Calculations on the (100) face of gallium aluminum antimonide (Ga2AlSb3) [I-4m2, tetragonal] (outermost layer Ga2AlSb3, subsurface Ga2AlSb3, from the bulk band edges) with r2SCAN+rVV10 yield an ionization potential of 4.79 eV. With r2SCAN+U, we obtain for the (13-1) face of Mg2Mn(PO4)2 [P21/c, monoclinic] (outermost layer O, subsurface O, O and O, from the bulk band edges) an ionization potential of 6.45 eV. With DFT-r2SCAN, we obtain for the (110) face of PrSiP3 [Pna21, orthorhombic] (outermost layer Pr, subsurface P, Pr, SiP, SiP2, P, Si, 4 P, P and PrP2, from the bulk band edges) (remark: 4f levels left out) an ionization potential of 4.41 eV. Calculations on the (10-10) face of magnesium cadmium sulfide (Mg4CdS5) [P3m1, trigonal] (outermost layer Mg5S5, subsurface Mg3Cd2S5, from the bulk band edges) with DFT-r2SCAN yield an ionization potential of 6.26 eV. Calculations on the (0001) face of SrHf4(AsO4)6 [R-3, rhombohedral] (outermost layer Hf, subsurface 3 O, from the bulk band edges) with DFT-HSE06 yield an ionization potential of 8.86 eV. Calculations on the (110) surface of Rb2PtAs2 [Cmcm] (ending in Rb over As and Rb, from the bulk band edges) with r2SCAN+rVV10 (remark: The ionisation energy lies outside the usual range, so it may be wrong) yield an ionization potential of 1.57 eV. Calculations on the (110) surface of cubic YOF [F-43m] (ending in YOF over YOF, from the bulk band edges) with DFT-r2SCAN yield an ionization potential of 5.85 eV. With DFT-HSE06, we obtain for the (001) face of sodium molybdenum chloride (NaMo6Cl13) [P-1, triclinic] (outermost layer Cl, subsurface Na, from the bulk band edges) an ionization potential of 6.64 eV. With DFT-HSE06, we obtain for the (010) face of magnesium niobium oxide (MgNb3O8) [Cm, monoclinic] (outermost layer MgNb3O8, subsurface MgNb3O8, from the bulk band edges) an ionization potential of 4.28 eV. Calculations on the (210) face of luzonite-type InGa3As4 (outermost layer a half layer of Ga, subsurface As, Ga (out of InGa) and As, from the bulk band edges) with DFT-HSE06 yield an ionization potential of 4.99 eV. Calculations on the (11-20) face of SrC2O2N2 [R3c, rhombohedral] (outermost layer O, subsurface O and Sr, from the bulk band edges) with DFT-HSE06 yield an ionization potential of 6.16 eV. With DFT-r2SCAN, we obtain for the (100) face of Ag2CdGeS4 [Pna21, orthorhombic] (outermost layer AgCdS2, subsurface GeS, from the bulk band edges) an ionization potential of 6.08 eV. With DFT-r2SCAN, we obtain for the (110) surface of Cu3POSe3 [Cm] (ending in half a plane of Se over Cu, from the bulk band edges) an ionization potential of 5.02 eV. With DFT-r2SCAN, we obtain for the (10-2) surface of SrZnV2O7 [P21/c] (ending in O over O and O, from the bulk band edges) an ionization potential of 7.72 eV. With DFT-r2SCAN, we obtain for the (100) face of MgB2O4 [C2/c, monoclinic] (outermost layer B, subsurface 2 O, from the bulk band edges) an ionization potential of 7.06 eV. With r2SCAN+rVV10, we obtain for the (11-20) face of magnesium indium selenide (Mg3In2Se6) [R3, rhombohedral] (outermost layer MgSe, subsurface Mg2Se2, from the bulk band edges) an ionization potential of 5.88 eV. Calculations on the (11-20) face of copper gallium aluminum oxide (Cu2GaAlO4) [P-3m1, trigonal] (outermost layer Cu2GaAlO4, subsurface Cu2GaAlO4, from the bulk band edges) with DFT-HSE06 yield an ionization potential of 5.47 eV. Calculations on the (100) face of Ruddlesden-Popper Ba2SnO4 [I4/mmm, tetragonal] (outermost layer Ba2SnO4, subsurface Ba2SnO4, from the bulk band edges) with DFT-HSE06 yield an ionization potential of 5.28 eV. Calculations on the (010) face of C8H12Li2N2O13 [P21/m, monoclinic] (outermost layer HO2 (out of C2HO2), subsurface 2 H, 2 C (out of C2HO2), O, O, O, 2 C, 3 H, Li2O3N2, 3 H, 2 C, O, O, O and C2HO2, from the bulk band edges) with DFT-HSE06 yield an ionization potential of 9.29 eV. Calculations on the (20-1) face of Cu2(OH)3Cl [P21/m, monoclinic] (outermost layer 2 O, subsurface H, from the bulk band edges) with DFT-HSE06 yield an ionization potential of 7.28 eV. Calculations on the (102) face of Ag2AlBS4 [I-4, tetragonal] (outermost layer 2 S, subsurface Ag2AlBS, from the bulk band edges) with DFT-HSE06 yield an ionization potential of 6.62 eV. Calculations on the (100) face of C2H6K3O8P [P-1, triclinic] (outermost layer H, subsurface a half layer of O and K, from the bulk band edges) with DFT-HSE06 yield an ionization potential of 5.93 eV. Calculations on the (001) face of Ni(N2H5)2(SO4)2 [P-1, triclinic] (outermost layer H, subsurface H and 2 O, from the bulk band edges) with r2SCAN+U+rVV10 yield an ionization potential of 6.18 eV. Calculations on the (111) face of Cu2CdGeSe2S2 [Fmm2, orthorhombic] (outermost layer a half layer of Cd, subsurface S, from the bulk band edges) with DFT-HSE06 yield an ionization potential of 5.82 eV. With DFT-HSE06, we obtain for the (001) face of double perovskite NaLa2IrO6 (outermost layer 0.5 O (out of 2 O), subsurface LaO, LaO, 2 O, NaIr, 2 O, LaO, LaO, 2 O and NaIr, from the bulk band edges) an ionization potential of 5.25 eV. With DFT-HSE06, we obtain for the (100) face of calcium titanium oxide (CaTi2O5) [Pbam, orthorhombic] (outermost layer 2 O, subsurface Ca and TiO2, from the bulk band edges) an ionization potential of 8.09 eV. With r2SCAN+U, we obtain for the (10-10) face of magnesium zinc cobalt fluoride (MgZnCoF6) [P-31c, trigonal] (outermost layer ZnF2 (out of ZnCoF4), subsurface CoF2 (out of ZnCoF4) and Mg2F4, from the bulk band edges) an ionization potential of 6.78 eV. With r2SCAN+U, we obtain for the (010) surface of Sr4CoHfO8 [Cmmm] (ending in O over O and 2 Sr, from the bulk band edges) an ionization potential of 4.19 eV. With DFT-HSE06, we obtain for the (10-2) surface of AgZnPO4 [P21/c] (ending in O over ZnO, from the bulk band edges) an ionization potential of 7.55 eV. Calculations on the (001) surface of C32H24N2O8Rh2 [C2/m] (ending in H over C, 2 H, 2 C, 2 C, 2 H, C, H, C, C, 2 H and C2O2, from the bulk band edges) with r2SCAN+rVV10 yield an ionization potential of 4.12 eV. With DFT-r2SCAN, we obtain for the (110) face of Ga2GeSe [I-42d, tetragonal] (outermost layer Ga, subsurface GeSe, from the bulk band edges) an ionization potential of 5.09 eV. Calculations on the (110) face of calcium tantalum oxide (Ca2Ta2O7) [Cmc21, orthorhombic] (outermost layer CaO, subsurface O, from the bulk band edges) with DFT-r2SCAN yield an ionization potential of 6.17 eV.